Simulation summary

r2SCAN+rVV10 gives CsErSiS$_{4}$ (space group P2$_{1}$2$_{1}$2$_{1}$, No. 19) (300 K) a lattice thermal conductivity (a) of 1.0 W/(m K), a lattice thermal conductivity (b) of 1.5 W/(m K) and a lattice thermal conductivity (c) of 0.51 W/(m K). r2SCAN predicts that Cu$_{2}$ZnO$_{4}$ (space group R3m, No. 160) (600 K) has a lattice thermal conductivity (a) of 7.9 W/(m K), a lattice thermal conductivity (b) of 7.9 W/(m K) and a lattice thermal conductivity (c) of 7.3 W/(m K).